Calculated properties

formula, space group, method, magnetic moment per atom [μ_B/atom]
Li2Hg2S3, I-4m2, HSE06, 0.0
Li2SbAs, P212121, r2SCAN, 0.0
CaMg2TeBr4, P-3m1, r²SCAN+D3, 0.0
trigonal Rb2Ge2Si2O7, P-31m, r²SCAN+rVV10, 0.0
cubic Hf2NbIn, Fm-3m, r²SCAN+rVV10, 0.0
monoclinic Ba2Sn2TeS3, Pc, r2SCAN, 0.0
tetragonal cesium tetrahydroaluminate, I41/amd, r²SCAN+rVV10, 0.0
ThHS, P4/nmm, PBEsol, 0.0
rhombohedral KTa3Te6, R-3, optB86b-vdW, 0.0
rhombohedral YBiI6, R3, r2SCAN, 0.0
tetragonal NaBaBN2, P4/nmm, r2SCAN, 0.0
hexagonal Li2Au, P6/mmm, r2SCAN, 0.0
triclinic Cd2HfCl6, P-1, HSE06+D3, 0.0
sphene (calcium titanium silicate), C2/c, r²SCAN+rVV10, 0.0
rhombohedral dicalcium nitride, R-3m, r²SCAN+rVV10, 0.0
monoclinic sodium tin bromide, Cm, r²SCAN+rVV10, 0.0